Compound; Theory; Separation work [J m-2]; Shortest nearest-neighbour distance across the interface [angstrom]; Interface dipole (ID) [eV]
Nd2O2S(01-11) on ZnSe(110), lattice match 2; r2SCAN+rVV10; 0.459; 1.99; -1.11